orthorhombic ordered Cs0.25K0.75Cl in Cmmm, orthorhombic, biaxially strained by +4.5% in the (010) plane, cell otherwise fixed
functional: PET-OMAD-S (machine-learned potential)
wavenumber of the lowest-lying optical phonon at the Brillouin zone centre (negative if imaginary): 43.94 1/cm